When an O atom (bonded to 2 In, 1 Ga and 1 Zn; 3.93 Å from the defect) at an O vacancy holding one H (charge -1; as H on metal; the missing O was bonded to 2 In and 1 Zn; nearest metals Zn at 1.7 Å, In at 1.7 Å, In at 2.3 Å, Zn at 3.2 Å and In at 3.3 Å) in amorphous InGaZnO4 with a low mass density of 5.53 g cm⁻³ is calculated with LAK on r2SCAN geometries (remark: such values missed their lab check; a learned potential made the glass; metals trap two of the electrons, and in HSE06 such forms are almost never as stable as charge +1), the ¹⁷O C_Q is 1.33 MHz.